DFT results

the gas-phase dissociative electron attachment e⁻ + SnMe2(OH) → SnMe2⁻ + OH by PBE0-D3(BJ)//ωB97X-D3(BJ) (remark: not checked against measurements) -> thermochemical reaction threshold ΔE(0 K) 2.02 eV
gas-phase ion-pair formation e⁻ + Sb(OMe) → Sb⁻ + OCH3⁺ (rearranged) + e⁻ by B2GP-PLYP-D3(BJ)//ωB97X-D3(BJ) (remark: not checked against measurements) -> thermochemical reaction threshold ΔE(0 K) 8.72 eV
gas-phase dissociative ionization e⁻ + SiF3(dmp) → SiF2(dmp)⁺ + F + 2 e⁻, dmp: 3-dimethylaminopropyl by B2GP-PLYP-D3(BJ)//ωB97X-D3(BJ) (remark: not checked against measurements) -> thermochemical reaction threshold ΔE(0 K) 11.17 eV
gas-phase dissociative ionization e⁻ + SnCpMe3 → SnCpMe2 + CH3⁺ + 2 e⁻ by B2GP-PLYP-D3(BJ)//ωB97X-D3(BJ) (remark: not checked against measurements) -> thermochemical reaction threshold ΔE(0 K) 12.63 eV
gas-phase dissociative ionization e⁻ + HfCp(OMe)3 → HfCp(OMe)2⁺ + OCH3 + 2 e⁻ by B2GP-PLYP-D3(BJ)//ωB97X-D3(BJ) (remark: not checked against measurements) -> thermochemical reaction threshold ΔE(0 K) 10.51 eV
dissociative (e,2e) ionization of gas-phase MnBr(CO)₂ to CO⁺ and neutral MnBr(CO) by CCSD(T)//ωB97X-D3(BJ) (remark: not checked against measurements; spin-contaminated) -> thermochemical reaction threshold ΔE(0 K) 14.65 eV
the gas-phase dissociative electron attachment e⁻ + SbOBr → SbO + Br⁻ by ωB97M-V//ωB97X-D3(BJ) (remark: not checked against measurements) -> thermochemical reaction threshold ΔE(0 K) -0.47 eV
formation of a rearranged NbH₂⁺ ion via e⁻ + NbH₃ → NbH₂⁺ + H + 2e⁻ in the gas phase by ωB97M-V//ωB97X-D3(BJ) (remark: not checked against measurements; a structure keeps a stray imaginary mode) -> thermochemical reaction threshold ΔE(0 K) 9.80 eV
gas-phase dissociative ionization e⁻ + FeCpCl(CO) → FeCp(CO) + Cl⁺ + 2 e⁻ by r2SCAN-D4//ωB97X-D3(BJ) (remark: not checked against measurements; a ground state's spin is unsure) -> thermochemical reaction threshold ΔE(0 K) 16.51 eV
gas-phase dissociative ionization e⁻ + HfCp(NMe2) → Hf(NMe2)⁺ + Cp + 2 e⁻ by ωB97M-V//ωB97X-D3(BJ) (remark: not checked against measurements; spin-contaminated) -> thermochemical reaction threshold ΔE(0 K) 10.08 eV
the gas-phase dissociative electron attachment e⁻ + Zr(OiPr) → Zr⁻ + OiPr by ωB97M-V//ωB97X-D3(BJ) (remark: not checked against measurements; an atom's spin-orbit lowering may be too small) -> thermochemical reaction threshold ΔE(0 K) 4.55 eV
the gas-phase dissociative ionization e⁻ + Ga(tBu)2 → Ga(tBu) + tBu⁺ + 2 e⁻ by PBE0-D3(BJ)//ωB97X-D3(BJ) (remark: not checked against measurements) -> thermochemical reaction threshold ΔE(0 K) 7.69 eV
electron-impact cracking of NbO(NH₂) gas to Nb(NH₂)⁺ + O + 2e⁻ by CCSD(T)//ωB97X-D3(BJ) (remark: not checked against measurements; some of this molecule's thresholds have a large triples correction) -> thermochemical reaction threshold ΔE(0 K) 14.08 eV
gas-phase ion-pair formation e⁻ + HfCl(OEt) → HfCl⁺ + OEt⁻ + e⁻ by CCSD(T)//ωB97X-D3(BJ) (remark: not checked against measurements; the spin-orbit correction may lower a closed shell slightly too much) -> thermochemical reaction threshold ΔE(0 K) 10.88 eV
dissociative ionization of gaseous ZrCl₃(OSiH₃) into ZrCl₂(OSiH₃) + Cl⁺ + 2 e⁻ by electron impact by B2GP-PLYP-D3(BJ)//ωB97X-D3(BJ) (remark: not checked against measurements) -> thermochemical reaction threshold ΔE(0 K) 17.91 eV
the gas-phase dissociative electron attachment e⁻ + GaBr3(NHMe2) → GaBr2(NHMe2)⁻ + Br by PBE0-D3(BJ)//ωB97X-D3(BJ) (remark: not checked against measurements) -> thermochemical reaction threshold ΔE(0 K) 1.50 eV
electron-impact cracking of SnH(CF₃) gas to Sn(CF₃)⁺ + H + 2e⁻ by CCSD(T)//ωB97X-D3(BJ) (remark: not checked against measurements) -> thermochemical reaction threshold ΔE(0 K) 10.32 eV
gas-phase dissociative ionization e⁻ + As(vinyl) → As + C2H3⁺ + 2 e⁻ by B2GP-PLYP-D3(BJ)//ωB97X-D3(BJ) (remark: not checked against measurements) -> thermochemical reaction threshold ΔE(0 K) 11.40 eV
gas-phase dissociative ionization e⁻ + HfEt(NMe2)2 → HfEt(NMe2)⁺ (rearranged) + NMe2 + 2 e⁻ by B2GP-PLYP-D3(BJ)//ωB97X-D3(BJ) (remark: not checked against measurements) -> thermochemical reaction threshold ΔE(0 K) 9.73 eV
electron-impact cracking of SnBr₃I gas to SnBr₂I⁺ + Br + 2e⁻ by B2GP-PLYP-D3(BJ)//ωB97X-D3(BJ) (remark: not checked against measurements) -> thermochemical reaction threshold ΔE(0 K) 10.91 eV
gas-phase ion-pair dissociation e⁻ + CHFBrI → CHBrI⁺ + F⁻ + e⁻ by CCSD(T)//ωB97X-D3(BJ) (remark: not checked against measurements) -> thermochemical reaction threshold ΔE(0 K) 9.03 eV
gas-phase dissociative electron attachment e⁻ + MoCpH → MoH + Cp⁻ by ωB97M-V//ωB97X-D3(BJ) (remark: not checked against measurements; a ground state's spin is unsure) -> thermochemical reaction threshold ΔE(0 K) 1.35 eV
the gas-phase dissociative ionization e⁻ + Ga(EtCp)Me2 → GaMe2 + EtCp⁺ + 2 e⁻ by ωB97M-V//ωB97X-D3(BJ) (remark: not checked against measurements; a ground state's spin is unsure) -> thermochemical reaction threshold ΔE(0 K) 10.81 eV
gas-phase dissociative ionization e⁻ + CH2NH2 → CH2=NH⁺ + H + 2 e⁻, parent molecule: aminomethyl radical by PBE0-D3(BJ)//ωB97X-D3(BJ) (remark: not checked against measurements) -> thermochemical reaction threshold ΔE(0 K) 11.44 eV